Computed values

Within ωB97M-V without VV10//ωB97X-D3(BJ), gaseous Co(OH) (name: hydroxocobalt) (remark: not checked against measurements; spin-contaminated) is found to have a mean static electronic polarizability volume α′ of 7.51 Å3.
Within ωB97M-V without VV10//ωB97X-D3(BJ), gaseous SiMe(SH) (name: methyl(sulfanyl)silicon) (remark: not checked against measurements) is found to have a mean static electronic polarizability volume α′ of 10.2 Å3.
Within ωB97M-V without VV10//ωB97X-D3(BJ), gaseous ScBr3 (name: scandium tribromide) (remark: not checked against measurements) is found to have a mean static electronic polarizability volume α′ of 14.9 Å3.
gaseous HfCl3(NHMe) (name: trichloro(methylamido)hafnium) was studied in ωB97M-V without VV10//ωB97X-D3(BJ) (remark: not checked against measurements), where its mean static electronic polarizability volume α′ equals 15.2 Å3.
Within ωB97M-V without VV10//ωB97X-D3(BJ), gaseous Hf(NMe2)3 (name: tris(dimethylamido)hafnium) (remark: not checked against measurements) is found to have a mean static electronic polarizability volume α′ of 24.3 Å3.
Within ωB97M-V without VV10//ωB97X-D3(BJ), gaseous Bi(vinyl) (name: vinylbismuth) (remark: not checked against measurements) is found to have a mean static electronic polarizability volume α′ of 11.4 Å3.
gaseous InCl(NMe2) (name: chloro(dimethylamido)indium) was studied in ωB97M-V without VV10//ωB97X-D3(BJ) (remark: not checked against measurements), where its mean static electronic polarizability volume α′ equals 14.6 Å3.
Within ωB97M-V without VV10//ωB97X-D3(BJ), gaseous InBr3(NHMe2) (name: tribromo(dimethylamine)indium) (remark: not checked against measurements) is found to have a mean static electronic polarizability volume α′ of 20.2 Å3.
Within ωB97M-V without VV10//ωB97X-D3(BJ), gaseous GaS (name: gallium monosulfide) (remark: not checked against measurements) is found to have a mean static electronic polarizability volume α′ of 8.72 Å3.
Within ωB97M-V without VV10//ωB97X-D3(BJ), gaseous AsHCl2 (name: dichloroarsine) (remark: not checked against measurements) is found to have a mean static electronic polarizability volume α′ of 9.06 Å3.
Within ωB97M-V without VV10//ωB97X-D3(BJ), gaseous AgCl(NH3) (name: amminechlorosilver) (remark: not checked against measurements) is found to have a mean static electronic polarizability volume α′ of 8.18 Å3.
gaseous Ru(CO)4(NMe3) (name: tetracarbonyl(trimethylamine)ruthenium) was studied in ωB97M-V without VV10//ωB97X-D3(BJ) (remark: not checked against measurements), where its mean static electronic polarizability volume α′ equals 21.4 Å3.
gaseous AlMe(dmae) (name: (2-dimethylaminoethoxo)(methyl)aluminium) was studied in ωB97M-V without VV10//ωB97X-D3(BJ) (remark: not checked against measurements), where its mean static electronic polarizability volume α′ equals 17.2 Å3.
Within ωB97M-V without VV10//ωB97X-D3(BJ), gaseous BH3(NHMe2) (name: (dimethylamine)trihydridoboron) (remark: not checked against measurements) is found to have a mean static electronic polarizability volume α′ of 8.21 Å3.
Within ωB97M-V without VV10//ωB97X-D3(BJ), gaseous SiMe3F (name: fluorotrimethylsilane) (remark: not checked against measurements) is found to have a mean static electronic polarizability volume α′ of 9.45 Å3.
Within ωB97M-V without VV10//ωB97X-D3(BJ), gaseous MoCl2(NH2) (name: amidodichloromolybdenum) (remark: not checked against measurements) is found to have a mean static electronic polarizability volume α′ of 11.8 Å3.